Simulation summary

We ran DD-RSH-CAM on Li on the Cd site in Cd1 S1 Te4 Zn4 (space group Imm2, no. 44) and found that its acceptor level (-/0) above Ev is 0.05 eV and its acceptor level (-/0) below Ec is 2.38 eV.
We ran HSE06 hybrid DFT on interstitial P in chalcopyrite MgSiP2 (space group I-42d) and found that its transition level (+/3+) above Ev is 0.20 eV, its transition level (+/3+) below Ec is 1.80 eV, its donor level (0/+) above Ev is 1.12 eV, its donor level (0/+) below Ec is 0.88 eV, its acceptor level (-/0) above Ev is 1.28 eV and its acceptor level (-/0) below Ec is 0.73 eV.
We ran r2SCAN with HSE06 band edges on a Cu-on-Tb antisite in Cu1 Se7 Si1 Tb3 (space group P63, no. 173) (remark: further charges may be stable; 4f levels left out) and found that its double acceptor level (2-/-) above Ev is 1.05 eV and its double acceptor level (2-/-) below Ec is 1.31 eV.
We ran DD-RSH-CAM on Se vacancy in Sr4SeS3 (space group C2/m) (remark: further charges may be stable) and found that its double donor level (+/2+) above Ev is 2.11 eV, its double donor level (+/2+) below Ec is 1.94 eV, its donor level (0/+) above Ev is 3.26 eV and its donor level (0/+) below Ec is 0.78 eV.
We ran r2SCAN meta-GGA on In on the Ga site complexed with a Ga-site vacancy in gallium(III) nitride (GaN) (remark: In_Ga–v_Ga can rearrange into a lower defect) and found that its acceptor level (-/0) above Ev is 0.90 eV, its double acceptor level (2-/-) above Ev is 1.38 eV and its triple acceptor level (3-/2-) above Ev is 1.77 eV.
When interstitial H in Sr3Al2P4 (space group C2/c) is calculated with HSE06 hybrid DFT, the transition level (-/+) above Ev is 1.38 eV and the transition level (-/+) below Ec is 0.60 eV.
When N on S's site in Cs2Ni3S4 (space group P63/mmc) (site 4e at 0 0 0.15) is calculated with r2SCAN+rVV10 with HSE06 band edges, the donor level (0/+) above Ev is 0.47 eV, the donor level (0/+) below Ec is 1.91 eV, the acceptor level (-/0) above Ev is 1.43 eV and the acceptor level (-/0) below Ec is 0.95 eV.
When I on the Se site in Sb1 Se2 (space group C2/m, no. 12) (4i position, fractional coordinates 0.35, 0, 0.4) is calculated with r2SCAN+rVV10 with HSE06 band edges (remark: further charges may be stable), the transition level (-/+) above Ev is 1.11 eV and the transition level (-/+) below Ec is 0.10 eV.
We ran r2SCAN meta-GGA on Ga on the P site in indium(III) phosphide (InP) (remark: Ga_P(+1) can rearrange into a lower defect) and found that its transition level (+/4+) above Ev is -0.25 eV and its donor level (0/+) above Ev is 0.27 eV.
When B on the Si site in orthorhombic inverse perovskite Ca3SiO (space group Pnma, no. 62) is calculated with HSE06 hybrid DFT, the acceptor level (-/0) above Ev is 0.15 eV and the acceptor level (-/0) below Ec is 0.46 eV.
We ran r2SCAN+rVV10 with HSE06 band edges on a Ge-on-P antisite in Al1 Ge1 P1 Sr2 (space group P21/m, no. 11) and found that its acceptor level (-/0) above Ev is 0.50 eV and its acceptor level (-/0) below Ec is 0.18 eV.
When an Al-site vacancy in Al1 Ca1 F1 O4 Si1 (space group C2/c, no. 15) is calculated with r2SCAN with HSE06 band edges (remark: further charges may be stable), the donor level (0/+) above Ev is 0.83 eV, the donor level (0/+) below Ec is 6.44 eV, the triple acceptor level (3-/2-) above Ev is 3.27 eV and the triple acceptor level (3-/2-) below Ec is 4.00 eV.
When N on the O site in B6 Ba6 O18 Sr1 Zr1 (space group R-3, no. 148) (at (0.04, 0.15, 0.38), Wyckoff 18f) is calculated with HSE06 hybrid DFT, the donor level (0/+) above Ev is 0.86 eV, the donor level (0/+) below Ec is 5.01 eV, the acceptor level (-/0) above Ev is 2.12 eV and the acceptor level (-/0) below Ec is 3.76 eV.
We ran HSE06 hybrid DFT on an O interstitial in Ba3 N8 O6 P6 (space group P-3, no. 147) and found that its transition level (2-/+) above Ev is 1.49 eV and its transition level (2-/+) below Ec is 4.54 eV.
When an O interstitial in α-zinc metaphosphate (space group C2/c, no. 15) is calculated with DD-RSH-CAM, the double donor level (+/2+) above Ev is 1.46 eV, the double donor level (+/2+) below Ec is 8.31 eV, the donor level (0/+) above Ev is 3.94 eV, the donor level (0/+) below Ec is 5.84 eV, the transition level (2-/0) above Ev is 5.14 eV and the transition level (2-/0) below Ec is 4.63 eV.
We ran HSE06 hybrid DFT on V on Cd's site in Cd4SeS3 (space group R3m) (site 3a at 0 0 0) and found that its donor level (0/+) above Ev is 1.40 eV and its donor level (0/+) below Ec is 0.32 eV.
We ran r2SCAN with HSE06 band edges on an O-site vacancy in Ag1 Al1 Cd2 O4 (space group I-42m, no. 121) (remark: further charges may be stable) and found that its transition level (0/2+) above Ev is 0.79 eV and its transition level (0/2+) below Ec is 0.57 eV.
When Eu on the Ba site in Ba2 O3 Zn1 (space group C2/c, no. 15) (at (0.24, 0.1, 0.93), Wyckoff 8f) is calculated with r2SCAN with HSE06 band edges, the donor level (0/+) above Ev is 2.42 eV and the donor level (0/+) below Ec is 1.99 eV.
We ran HSE06 hybrid DFT on a H interstitial defect in bismuth triselenide (Bi2Se3) (space group C2/m, no. 12) and found that its donor level (0/+) above Ev is 0.84 eV and its donor level (0/+) below Ec is 0.00 eV.
When O on the As site in As4 Be2 Ge1 Sn1 (space group I-4, no. 82) is calculated with r2SCAN with HSE06 band edges, the donor level (0/+) above Ev is 0.10 eV, the donor level (0/+) below Ec is 1.21 eV, the acceptor level (-/0) above Ev is 0.33 eV, the acceptor level (-/0) below Ec is 0.98 eV, the double acceptor level (2-/-) above Ev is 1.05 eV and the double acceptor level (2-/-) below Ec is 0.26 eV.
We ran HSE06 hybrid DFT on P on the N site in spinel tin(IV) nitride (remark: further charges may be stable) and found that its transition level (0/4+) above Ev is 1.02 eV and its transition level (0/4+) below Ec is 0.61 eV.
We ran DD-RSH-CAM on Li on the Cd site in Al1 As1 Cd1 Se1 (space group R3m, no. 160) (remark: further charges may be stable) and found that its acceptor level (-/0) above Ev is 0.46 eV and its acceptor level (-/0) below Ec is 1.88 eV.
We ran DD-RSH-CAM on Cl on O's site in Cd3(AsO4)2 (space group P21/c) (site 4e at 0.12 0.56 0.11) and found that its transition level (-/+) above Ev is 4.57 eV and its transition level (-/+) below Ec is 0.77 eV.
When Zr on Lu's site in Lu2Ti4O11 (space group C2/c) is calculated with r2SCAN with HSE06 band edges (remark: further charges may be stable), the donor level (0/+) above Ev is 4.15 eV and the donor level (0/+) below Ec is 0.65 eV.
When a S-site vacancy in sodium lutetium sulfide (NaLuS2) (space group R-3m, no. 166) is calculated with DD-RSH-CAM (remark: further charges may be stable), the double donor level (+/2+) above Ev is 2.22 eV, the double donor level (+/2+) below Ec is 1.79 eV, the donor level (0/+) above Ev is 3.01 eV and the donor level (0/+) below Ec is 1.00 eV.
When P on the Si site in O6 Si2 Ti1 (space group C2/c, no. 15) is calculated with HSE06 hybrid DFT, the donor level (0/+) above Ev is 4.01 eV and the donor level (0/+) below Ec is 1.20 eV.
When interstitial H in CaGe2O5 (space group Pbam) is calculated with DD-RSH-CAM, the transition level (-/+) above Ev is 5.22 eV and the transition level (-/+) below Ec is 1.22 eV.
When a H interstitial defect in bismuth telluride iodide (BiTeI) (space group P21/m, no. 11) is calculated with DD-RSH-CAM, the transition level (-/+) above Ev is 1.30 eV and the transition level (-/+) below Ec is 0.51 eV.
When an O-site vacancy in gallium niobate (GaNbO4) (space group C2/m, no. 12) (4i position, fractional coordinates 0.14, 0, 0.02) is calculated with DD-RSH-CAM, the transition level (0/2+) above Ev is 4.61 eV, the transition level (0/2+) below Ec is 1.89 eV, the acceptor level (-/0) above Ev is 4.72 eV and the acceptor level (-/0) below Ec is 1.78 eV.
When W on the In site complexed with a H interstitial defect in IGZO (InGaZnO4) (space group P2/m, no. 10) (long-range-ordered alloy) is calculated with PBE0 (remark: at or just beyond a band edge in HSE06), the double donor level (+/2+) above Ev is 3.50 eV and the double donor level (+/2+) below Ec is 0.19 eV.
When a H interstitial defect in Ag1 Bi1 Cl2 S1 (space group Cmcm, no. 63) is calculated with r2SCAN with HSE06 band edges, the donor level (0/+) above Ev is 1.45 eV and the donor level (0/+) below Ec is 0.52 eV.
We ran r2SCAN+rVV10 with HSE06 band edges on an Al-on-Y antisite in Al1 Ba2 Se5 Y1 (space group P-1, no. 2) and found that its donor level (0/+) above Ev is 0.31 eV and its donor level (0/+) below Ec is 2.22 eV.